tetragonal ZnAs₂ (I4₁22); PBEsol; G_Hill: 30.41 GPa; Young's modulus E in the Hill approximation: 77.02 GPa; C11: 69.67 GPa; C12: 49.28 GPa; C13: 38.04 GPa; C33: 108.7 GPa
tetragonal ordered Mo₀.₅W₀.₅ (P4/mmm), 3 + 3 superlattice; PBEsol (remark: doubtful: differences from other cells or methods may come from unequal k-meshes, smearings or other settings); G_Hill: 136.5 GPa; Young's modulus E in the Hill approximation: 355.9 GPa
Sn4SSeTe2 (R-3m); PET-MAD-S 1.6 (machine-learned potential); G_Hill: 23.88 GPa; Young's modulus E in the Hill approximation: 60.57 GPa; C11: 74.28 GPa; C12: 25.69 GPa; C13: 32.30 GPa; C33: 63.44 GPa
orthorhombic BaSrAg₄Al₂ (Amm2), 1 + 1 superlattice; PET-OMat-S (machine-learned potential); G_Hill: 10.94 GPa; Young's modulus E in the Hill approximation: 29.76 GPa; highest Gamma-point phonon wavenumber of the calculated cell: 255.8 cm-1; ν_H: 0.360; longitudinal sound velocity v_l (polycrystalline): 2.946 km/s; transverse elastic wave velocity in the polycrystal: 1.377 km/s
tetragonal Cr₆CoRh (P4̄m2), 2 + 2 superlattice; MACE-MPA-0 (machine-learned potential); G_Hill: 78.45 GPa; Young's modulus E in the Hill approximation: 202.7 GPa; ν_H: 0.292; longitudinal sound velocity v_l (polycrystalline): 5.715 km/s; transverse elastic wave velocity in the polycrystal: 3.098 km/s; θ_D from the mean sound velocity: 449.1 K
tetragonal ZrRu₂Ge₂ (I4/mmm); PET-OMAD-S (machine-learned potential); G_Hill: 50.01 GPa; Young's modulus E in the Hill approximation: 136.8 GPa; C11: 227.7 GPa; C12: 131.9 GPa; C13: 144.3 GPa; C33: 256.8 GPa
monoclinic LaAlTeSe (Pm), 3 + 3 superlattice; r2SCAN; G_Hill: 33.48 GPa; Young's modulus E in the Hill approximation: 83.24 GPa; ν_H: 0.243; longitudinal sound velocity v_l (polycrystalline): 4.193 km/s; transverse elastic wave velocity in the polycrystal: 2.442 km/s; θ_D from the mean sound velocity: 267.1 K
hexagonal Ti₄SnSb (P6̄m2), 1 + 1 superlattice; SevenNet-0 (machine-learned potential); G_Hill: 21.46 GPa; Young's modulus E in the Hill approximation: 60.54 GPa; highest Gamma-point phonon wavenumber of the calculated cell: 212.6 cm-1; ν_H: 0.411; longitudinal sound velocity v_l (polycrystalline): 4.682 km/s; transverse elastic wave velocity in the polycrystal: 1.821 km/s
tetragonal Sr₄CuAuBi₂ (P4/nmm), 2 + 2 superlattice; PET-MAD-S 1.6+D3(BJ) (machine-learned potential); G_Hill: 16.90 GPa; Young's modulus E in the Hill approximation: 43.41 GPa; ν_H: 0.284; longitudinal sound velocity v_l (polycrystalline): 2.844 km/s; transverse elastic wave velocity in the polycrystal: 1.561 km/s; θ_D from the mean sound velocity: 165.3 K
LaYMnRh2 (Pmmn), 2 + 2 superlattice; PET-OMat-S (machine-learned potential); G_Hill: 22.31 GPa; Young's modulus E in the Hill approximation: 61.20 GPa; ν_H: 0.372; longitudinal sound velocity v_l (polycrystalline): 3.784 km/s; transverse elastic wave velocity in the polycrystal: 1.709 km/s; θ_D from the mean sound velocity: 207.2 K
Ag2SnAsSe4 (P1); PET-OMAD-S (machine-learned potential); G_Hill: 18.07 GPa; Young's modulus E in the Hill approximation: 47.87 GPa; ν_H: 0.324; longitudinal sound velocity v_l (polycrystalline): 3.164 km/s; transverse elastic wave velocity in the polycrystal: 1.613 km/s; θ_D from the mean sound velocity: 193.0 K
tetragonal Pt₄NiCu₃ (P4/mmm); EAM (force field); G_Hill: 53.48 GPa; Young's modulus E in the Hill approximation: 147.3 GPa; C11: 250.7 GPa; C12: 176.7 GPa; C13: 181.1 GPa; C33: 220.3 GPa